DFT results

hydroxylated monoclinic HfO2(-111), with 2.3 terminal OH and 2.3 bridging OH per nm², band of the symmetric C-H stretch of CH2 bonded to C and S (one mode per cell) at the reacting site after the step OH* + EtSH → SEt* + H2O, 1.3 nm² cell by DFT (PBEsol) (remark: the product may have lower forms) → average length of the stretching bonds 1.103 Å
Au (gold) (Fm-3m), under [111] uniaxial tensile stress by DFT (PBEsol) (remark: past the first instability in r2SCAN) → σ_true at 7.5% tensile strain 6.77 GPa, σ_true at 10% tensile strain 8.41 GPa, σ_true at 12.5% tensile strain 9.72 GPa, σ_true at 15% tensile strain 10.6 GPa, σ_true at 17.5% tensile strain 10.9 GPa, σ_true at 20% tensile strain 10.7 GPa
α-aluminium oxide (R-3c), C atom occupying an O lattice site (CO), most stable configuration of each charge state by DD-r2SCAN (remark: not checked against measurements) → double acceptor level (-1/-2) above Ev 6.80 eV, pressure derivative of the (-1/-2) level position above the valence-band maximum 32 meV/GPa, pressure coefficient of the (-1/-2) transition level relative to the conduction band, as depth below the CBM 18 meV/GPa
zero-bias MIM junction of FE HfO2(001) (Pca2_1) with Ag(111) on both sides, single-domain slab with 8 cation planes, fcc silver strained to fit it, atomically abrupt interfaces, polarization measured from the cubic fluorite structure by TASK on r2SCAN+rVV10 geometries (remark: not checked against measurements) → Ez in the film (+z along the out-of-plane polarization) -2.1 MV/cm
the gas-phase oxidative addition Ir(C2H4)Cp + Si2H6 → Ir(C2H4)(SiH3)2Cp by ωB97X-D3(BJ) → change in entropy from reactants to products at 298 K and 1 bar -180.4 J/(mol K), zero-point energy correction to the reaction enthalpy 16.3 kJ/mol
wurtzite zinc(II) oxide, vacant Zn site (VZn), net spin moment: 2 μB for charge 0, 1 μB for charge -1 by DD-r2SCAN (remark: such values missed their lab check) → vertical photoluminescence energy for electron capture at charge 0 1.13 eV, optical ionization energy (vertical) for electron detrapping from charge -1 2.82 eV, vertical transition energy for radiative hole capture, initial charge state -1 0.52 eV, vertical absorption energy for exciting a valence band electron to the defect at charge 0 2.22 eV
hexagonal gallium(III) nitride, Ga–B complex (Ga_i–B_Ga), charge +1, atom: N with 1 B at 1.27 Å and 3 Ga at 2.05 to 2.08 Å, 1.3 Å from the defect by r2SCAN ΔSCF (remark: such values missed their lab check) → N 1s binding energy shift with respect to the pristine bulk 1.52 eV, initial-state term of ΔEB(N 1s) (defective minus perfect crystal) 1.07 eV, final-state term of the N 1s CLS (referenced to the defect-free bulk) 0.45 eV
Mo(cyclo[CCHCHCHCHCH])(CO)3* on the Mo(110) surface by RPBE//rev-vdW-DF2 (remark: the same calculation in rev-vdW-DF2 missed its lab check) → ΔE_form (ref. Mo(s), CH4(g), H2O(g), H2(g)) 11.16 eV
indium zinc oxide (amorphous, 1 In per 1 Zn), O atom (of a hydroxyl; neighbours Zn at 2.04 Å (which has 4 O), Zn at 2.05 Å (4 O), In at 2.24 Å (6 O); H at 0.970 Å; 0.97 Å from the defect) at interstitial H (charge +1; as a hydroxyl; nearest metals Zn at 2.5 Å, Zn at 2.5 Å, In at 2.8 Å, In at 2.9 Å and In at 3.1 Å), smeared by 1 eV, energy axis anchored to the peak position measured for ZnO by r2SCAN with half a core hole (remark: not checked against measurements; a learned potential made the glass) → absolute height of the 1st of 2 peaks in the oxygen K-edge absorption spectrum 1.45 Mb, σ_peak (O K-edge, 2nd of 2 peaks) 0.51 Mb
alpha-germanium, substitutional Mn impurity (MnGe), net spin moment: 3 μB for charge 0, 4 μB for charge -1 by HSE06 hybrid DFT (remark: may be a broken-symmetry spin state; from an extrapolated curve; such barriers missed their lab check, and real ones can be far lower) → classical e⁻ capture barrier (CCD curve crossing, q_initial = 0) 1.28 eV, classical barrier for hole capture at charge state -1 (configuration-coordinate diagram) 0.24 eV
low-density amorphous InGaZnO4 (5.53 g/cm³), O atom (bonded to 3 In and 1 Ga; to 2 In and 1 Ga without the defect; 2.46 Å from the defect) at an O vacancy (charge 0; the missing O was bonded to 1 In and 2 Ga; nearest metals Ga at 1.5 Å, In at 1.7 Å, Ga at 2.5 Å, Zn at 3.3 Å and In at 3.4 Å) by LAK on r2SCAN geometries (remark: such values missed their lab check; a learned potential made the glass) → electric quadrupole coupling constant C_Q of the O-17 nucleus -2.18 MHz
amorphous In-Ga oxide (In:Ga = 1:5), Ga atom (neighbours O at 1.85, 1.89, 1.92, 1.97 and 2.11 Å; nearest metal Ga at 2.91 Å; 4.99 Å from the defect) at an O vacancy (charge +1; the missing O was bonded to 1 In and 3 Ga; nearest metals Ga at 1.9 Å, Ga at 2.2 Å, Ga at 2.3 Å, In at 2.5 Å and Ga at 3.4 Å) by HSE06 on r2SCAN geometries (remark: not checked against measurements; a learned potential made the glass; this method's Ga and In couplings were 30 to 70% too small in two measured radicals; the isotropic part lacks core polarization; this form is never the stable one in HSE06) → Fermi contact term of the ⁶⁹Ga nucleus 96.0 MHz, principal hyperfine parameter Aii(⁶⁹Ga), smallest by absolute value 93.0 MHz, ⁶⁹Ga hyperfine principal value (intermediate in magnitude) 93.0 MHz, gallium-69 principal hyperfine parameter A of largest magnitude 102 MHz
Ta (tantalum metal) (Im-3m), substitutional Re on the Ta site at the maximum of the generalized stacking fault energy (GSFE) curve for 1/2[1-11] slip on the (110) plane by r2SCAN meta-GGA (remark: not checked against measurements) → E_seg at the site nearest the fault plane, negative for binding 0.349 eV, E_seg at the most stable site near the fault, negative for binding 0.006 eV, change in fault energy per 1% of sites, estimated for a dilute random solid solution 19.1 mJ/m²
SiO2(101) (α-cristobalite, single SiOH: 4.9 nm⁻²), Si atom (in C4H11NSi; bonded to H and N, and to O of the surface) of the adsorbed product of the step O-SiH2(NEt2)* + H → O-SiH(NEt2)* + H2 (earlier: SiH2(NEt2)2 binds at O-H and loses NEt2 as HNEt2), adsorption density 0.61 nm⁻² by PBEsol ΔSCF on r2SCAN+rVV10 geometries (remark: not checked against measurements; the product may have lower forms) → core-level Si 2p3/2 binding-energy shift (relative to Si bonded to 2 H and 2 N in gaseous SiH2(NEt2)2) 0.91 eV
the gas-phase reaction HfF4 + H2O → HfF3(OH) + HF by ωB97M-V//PBE0-D3(BJ) (remark: not checked against measurements; the saddle lies below the separated products; the barrier from the reactants' complex may be much higher) → ΔH‡ (298 K), one step, relative to separated reactants 0.0 kJ/mol, single-step activation free energy from separated reactants at 298 K and 1 bar 39 kJ/mol, single-step activation free energy from separated reactants at 500 K and 1 bar 66 kJ/mol, single-step activation free energy from separated reactants at 700 K and 1 bar 93 kJ/mol
gas-phase reaction AlMe3 + HF → AlMe2F + CH4 by transition-state theory on PBE0-D3(BJ) (remark: not checked against measurements; the reactants first form a complex; the barrier from the reactants' complex may be much higher) → base-10 logarithm of the per-molecule reaction rate in s⁻¹ at 200 °C and p(co-reactant) = 100 Pa 6.2, base-10 logarithm of the per-molecule reaction rate in s⁻¹ at 300 °C and p(co-reactant) = 100 Pa 5.6, base-10 logarithm of the per-molecule reaction rate in s⁻¹ at 400 °C and p(co-reactant) = 100 Pa 5.3
substrate-free TiO2 film (tetragonal rutile, P42/mnm) with (110) orientation and 6 layers of cations, pristine surface, (2×1) cell by r2SCAN+rVV10 (remark: not checked against measurements) → mean interplanar spacing of cation planes 1 and 2 over both film surfaces, indexed from each surface inwards 3.251 Å, mean interplanar spacing of cation planes 2 and 3 over both film surfaces, indexed from each surface inwards 3.322 Å, mean interplanar spacing of cation planes 3 and 4 over both film surfaces, indexed from each surface inwards 3.233 Å
unsupported (010) nanosheet comprising 6 cationic layers of orthorhombic Pca21-ZrO2, polar axis along c, under -3% biaxial strain, clean surfaces by one-shot HSE06 on r2SCAN+rVV10 orbitals and geometries (remark: not checked against measurements; the k-mesh can miss a band edge) → higher of the two faces' vacuum levels minus the valence band edge energy 8.42 eV, lower of the two faces' vacuum levels minus the valence band edge energy 8.39 eV, electron affinity (EA) at the higher-vacuum-level face 3.31 eV, electron affinity Eea of the termination with the lower vacuum energy 3.27 eV, computed bandgap energy (counting any surface states) 5.1 eV
amorphous InGaZnO_x (In/Ga/Zn molar ratio 2/2/1), In atom (bonded to 6 O at 2.06 to 2.45 Å) (the higher in coupling of 2 such), defect-free, melt-quenched sample 6 by r2SCAN meta-GGA (remark: such values missed their lab check, which had only other elements; a learned potential made the glass) → ¹¹⁵In quadrupole coupling C_Q (eQV_zz/h) 341 MHz, asymmetry parameter of the nuclear quadrupole interaction 0.42
the reaction Hf(NH)Br2* → HfNBr2* + H* on Hf/N-terminated HfN(100) by harmonic transition-state theory on r2SCAN+rVV10//rev-vdW-DF2 (remark: the same calculation in rev-vdW-DF2 missed its lab check on barriers; the program warned about an electronic state; the barrier may be too low, as DFT didn't follow the whole path) → log₁₀ of the forward rate constant kf (s⁻¹) at 200 °C 4.1, log₁₀ of the forward rate constant kf (s⁻¹) at 300 °C 5.5, log₁₀ of the forward rate constant kf (s⁻¹) at 400 °C 6.6, log10 of the reverse rate coefficient in s⁻¹ per surface site at 300 °C, for unit coverages of the reacting species 3.6
bare TiN(100) slab, reaction [C2H5O]* + Mo(NtBu)2(NMe2)2 → NMe2* + [C2H5O]Mo(NtBu)2(NMe2) (Mo(NtBu)2(NMe2)2 = bis(tert-butylimido)bis(dimethylamido)molybdenum) at a full inhibitor layer of ethanol (bound by EtOH → C2H5O* + ½ H2; 6.7 per nm²), less one molecule per cell,, supercell area of 1.78 nm² by optB88-vdW//r2SCAN+rVV10 (remark: not checked against measurements) → final-state energy with products adsorbed, relative to reactants at infinite separation -0.56 eV, E(separated products) − E(separated reactants) 0.42 eV
Y-doped wurtzite Al0.83Sc0.17N with Y on 8.33% of cation sites, fully relaxed, one Al36Sc8Y4N48 SQS, lowest unconstrained polarization switching pathway found for 48 f.u. by DFT (PBEsol) (remark: not checked against measurements) → ferroelectric switching energy barrier 61.4 meV per formula unit
gas-phase electron-impact dissociative ionization CF3CH2OH + e⁻ → H⁺ + OCH2CF3 + 2e⁻, parent molecule: 2,2,2-trifluoroethanol by B2GP-PLYP-D3(BJ)//ωB97X-D3(BJ) (remark: this method's mean absolute error is over its lab check's limit) → thermodynamic energy threshold E_thr at 0 K 18.02 eV
elementary step CNC(CH2)NC* + * → CNCNC* + CH2* on Ni(111) by harmonic transition-state theory on r2SCAN+rVV10//rev-vdW-DF2 (remark: the same calculation in rev-vdW-DF2 missed its lab check on barriers) → log₁₀ of the forward rate constant kf (s⁻¹) at 200 °C -5.2, log₁₀ of the forward rate constant kf (s⁻¹) at 300 °C -2.1, log₁₀ of the forward rate constant kf (s⁻¹) at 400 °C 0.1, log10 of the reverse rate coefficient in s⁻¹ per surface site at 300 °C, for unit coverages of the reacting species 9.0